crystal, case, functional, remark, solution energy (taking up β-Ga2O3 and NH3 and giving off wurtzite ZnO and H2O) [eV per Ga], change in vacuum-level discontinuity on dopant incorporation (surface near the dopants minus remote surface) [eV]
6-cation-layer free-standing (10-10) slab of hexagonal wurtzite ZnO (P63mc), "2 × 1 lateral supercell, no passivation, Ga_Zn ×1 and N_O ×1 per 34 Å² cell, dopants in the second cation plane", r²SCAN+rVV10, not checked against measurements, 1.461, -0.15